[r²SCAN+rVV10] SiO2(101) (α-cristobalite, 4.9 single silanols/nm²), reaction O-GaMe2* + H → O-GaMe(CH2)* + H2 (hydrogen abstraction by a radical; following O-H* + GaMe3 → O-GaMe2* + CH4; the grafted Ga is bonded to one O and one OH of the surface), simulation box cross-sectional area: 1.63 nm2: post-reaction HOMO level of the slab relative to E_vac (any gaseous by-product removed) = -5.99 eV, energy of the slab's lowest unoccupied state relative to the vacuum level after reaction and removal of any gas-phase product = -2.87 eV, difference in surface-normal dipole per cell, reacted surface without any gaseous product minus the step's starting surface (positive towards the vacuum) = 0.00 e Å
[r²SCAN+rVV10] initially bare Si(100), with buckled dimers (p(2×2)), after adsorbing 6.8 H per nm², 1.18 nm² cell (remark: this method missed its lab check on level shifts): VBM position of the slab on the absolute vacuum scale = -5.22 eV, conduction band edge position of the slab vs. vacuum = -3.78 eV
[r²SCAN+rVV10] β-Si3N4(0001) with 6.0 OH and 6.0 NH per nm², full inhibitor layer of trimethoxy(propyl)silane (bound by Si(nPr)(OMe)3 + H* → SiC5H13O2* + CH4O), 1.50 nm² cell, 2.0 molecules per nm² (remark: one edge is a state of the slab's back; the slab has a lower form; this layer may not form): highest occupied Kohn-Sham eigenvalue of the slab, measured from the vacuum level = -5.28 eV, E_LUMO of the slab relative to E_vac = -0.60 eV
[r²SCAN+rVV10] a-HfO2 (6.7 OH/nm²), inhibitor layer of benzotriazole (bound by benzotriazole + OH* → C6H4N3* + H2O), 1.19 nm² surface unit cell, packing density 0.8 molecules/nm² (remark: one patch of a glass that a learned potential made): highest occupied Kohn-Sham eigenvalue of the slab, measured from the vacuum level = -5.87 eV, E_LUMO of the slab relative to E_vac = -2.35 eV